First-principles data

When N adatom on Mo(110) precovered with 2.9 (CH3)3CN per nm² (1.75 nm² cell) is calculated with RPBE//rev-vdW-DF2 (remark: the same calculation in rev-vdW-DF2 missed its lab check on clean surfaces; the clean surface's cell may differ in width), the change in adsorption energy from the clean surface (positive if weaker) is 0.04 eV.